HSE06 hybrid DFT gives ordered Ba0.5Sr0.5MgO4 (space group C2, monoclinic) (2 + 2 superlattice) a theoretical electronic band gap of 4.09 eV.
HSE06 hybrid DFT gives Ba4CuAuAs2 (space group P4/mmm, tetragonal) (1 + 1 superlattice) a theoretical electronic band gap of 0.65 eV.